Calculated properties

## pristine Co(0001), surface Co atom (bonded to H and 9 Co, and to O of the adsorbate; 0.1 Å above the adsorbate-free surface's top heavy atom) beside the adsorbed product of the step OH* → O* + H* (earlier: OH is adsorbed alone), surface concentration Γ = 1.19 nm⁻²
PBEsol ΔSCF on r2SCAN+rVV10 geometries results
remark: the product may have lower forms; about the mean of a spin-split line
Co 2p3/2 BE shift from the substrate signal: -0.05 eV